formula, case, method, remark, indium-115 quadrupolar coupling C_Q [MHz]
amorphous InGaZnO4 (cooled at 270 K/ps), "In atom (bonded to 5 O; 3.80 Å from the defect) at an O vacancy holding one H (charge -1; as H on metal; the missing O was bonded to 1 In, 1 Ga and 2 Zn; nearest metals Ga at 1.9 Å, In at 2.2 Å, Zn at 2.2 Å, Zn at 2.7 Å and Zn at 3.6 Å)", HSE06 on r2SCAN geometries, "such values missed their lab check, which had only other elements; a learned potential made the glass; it may ionize in a larger cell; metals trap two of the electrons, and in HSE06 such forms are almost never as stable as charge +1", 176